First-principles data

Q: What does LAK with a full core hole on r²SCAN geometries give for an O atom (of a hydroxyl; neighbours Zn at 1.93 Å (which has 4 O), In at 2.08 Å (6 O); H at 0.986 Å; 0.99 Å from the defect) at interstitial H (charge +1; as a hydroxyl; nearest metals Zn at 2.5 Å, In at 2.6 Å, Ga at 3.0 Å, In at 3.0 Å and In at 3.2 Å) in amorphous InGaZnO4 (remark: such values missed their lab check; a learned potential made the glass; includes a lasting rearrangement of the glass)?
A: The O K-edge absorption onset shift relative to the same atom without the defect is 1.60 eV and the ΔE_centroid (O K-edge XAS, relative to the same atom without the defect) is 0.95 eV.